Calculated properties

A C atom (in C7H18NSi, which has no bond to the surface; bonded to 2 H, N and C; one of 2 alike) of reacted trimethyl(pyrrolidino)silane (turned into C7H18NSi (with H from the slab, with no bond to the surface)) on hydroxylated anatase TiO2(001), with 4.7 terminal OH per nm² (coverage 0.78 per nm²) was studied in HSE06 ΔSCF on r²SCAN+rVV10 geometries (remark: its lab check passed, but had no case like this; the real surface's full reconstruction is left out; other products may be lower), where its binding energy Eb of the carbon 1s level with respect to the vacuum level of the surface without adsorbates (calibrated to one measured line) equals 292.09 eV. Within PBEsol ΔSCF on r²SCAN+rVV10 geometries, a C atom (in C4H10AlO; bonded to 3 H and Al) of reacted AlMe2(OiPr) (split into C4H10AlO (on Hf and O) and CH3 (on Hf)) on clean m-HfO2(001) (surface concentration Γ = 0.95 nm⁻²) (remark: its lab check passed, but had no case like this; the surface is metastable, as it has a lower form; other products may be lower) is found to have a binding energy Eb of the carbon 1s level with respect to the vacuum level of the surface without adsorbates (calibrated to one measured line) of 289.10 eV. Within r²SCAN ΔSCF on r²SCAN+rVV10 geometries, a C atom (in C2H6NZr; bonded to 3 H and N; one of 2 alike) of the adsorbed product of the step O-H* + (O)2Zr(NMe2)2* → (O)3Zr(NMe2)* + HNMe2 (earlier: Zr(NMe2)4 binds at O-H and loses NMe2 as HNMe2, then the grafted group loses NMe2 as HNMe2 to another O-H) on amorphous SiO2 surface with OH at an areal density of 4.1 nm⁻² (surface concentration Γ = 0.69 nm⁻²) (remark: its lab check passed, but had no case like this; one small patch, and a learned potential made the glass; the surface is metastable, as it has a lower form; the product may have lower forms) is found to have a binding energy Eb of the carbon 1s level with respect to the vacuum level of the surface without adsorbates (calibrated to one measured line) of 291.47 eV. A C atom (bonded to 3 H and C) of intact adsorbed (1,3-cyclohexadiene)(methylcyclopentadienyl)iridium on bare Cu(111) (coverage 0.67 per nm²) was studied in RPBE ΔSCF on r²SCAN+rVV10 geometries (remark: its lab check passed, but had no case like this; partly dissociated, with a bond stretched by over 18%), where its C 1s binding energy (referenced to the Fermi level, calibrated to one measured line) equals 284.77 eV. Within PBEsol ΔSCF on r²SCAN+rVV10 geometries, a C atom (in C2H5Zn; bonded to 3 H and C) of the adsorbed product of the step O-H* + ZnEt2 → O-ZnEt* + C2H6 on chlorinated α-Al2O3(0001) surface holding 5.1 bridging OH and 5.1 terminal Cl per nm² (surface concentration Γ = 0.73 nm⁻²) (remark: its lab check passed, but had no case like this; the product may have lower forms) is found to have a binding energy Eb of the carbon 1s level with respect to the vacuum level of the surface without adsorbates (calibrated to one measured line) of 289.92 eV. Within PBEsol ΔSCF on r²SCAN+rVV10 geometries, a C atom (bonded to 3 H and C; C-C 1.53 Å; one of 2 alike) of intact adsorbed AlEt3 on β-Si3N4 (0001) facet functionalized with OH at 6.0/nm² and NH at 6.0/nm² (surface concentration Γ = 0.67 nm⁻²) (remark: its lab check passed, but had no case like this; the surface is metastable, as it has a lower form) is found to have a binding energy Eb of the carbon 1s level with respect to the vacuum level of the surface without adsorbates (calibrated to one measured line) of 289.74 eV. Within r²SCAN ΔSCF on r²SCAN+rVV10 geometries, a surface C atom (bonded to 2 H and Si, and to Ru of the adsorbate; 0.1 Å above the adsorbate-free surface's top heavy atom) beside reacted RuO4 (split into HORu (with H from the slab, on C) and 3 × O (on Si)) on Si(111), with one CH3 on each top Si atom (coverage 0.87 per nm²) (remark: its lab check passed, but had no case like this; other products may be lower) is found to have a binding energy Eb of the carbon 1s level with respect to the vacuum level of the surface without adsorbates (calibrated to one measured line) of 287.08 eV. A C atom (bonded to 3 F, and to O of the surface) of intact adsorbed CF3 on Ir(111)-(2×2) with 0.25 ML of O in fcc sites (surface concentration Γ = 0.98 nm⁻²) was studied in r²SCAN ΔSCF on r²SCAN+rVV10 geometries (remark: its lab check passed, but had no case like this; a bond of the surface opens), where its C 1s binding energy (referenced to the Fermi level, calibrated to one measured line) equals 291.40 eV.